| formula | space group | case | functional | remark | result |
|---|---|---|---|---|---|
| NaRuBiSbO6 | R3 | +2.4% biaxial strain in the (0001) plane, other dimensions held | HSE06 | - | maximum spin magnetic moment on a single atom 0.869 μB |
| HfPtCuIn | F-43m | - | mBEEF | - | N(E) within ~0.4 eV of EF 0.345 states/eV per atom |
| orthorhombic U2O2Cl5 | Cmmm | - | r2SCAN | - | volume 26.8 Å³ per atom |
| monoclinic AgCu2In5 | Cm | (001) plane strained biaxially by -0.8% | PBEsol | doubtful: the k-mesh, or the interpolation on it, may be too coarse | N(E) within ~0.2 eV of EF 0.321 states/eV per atom |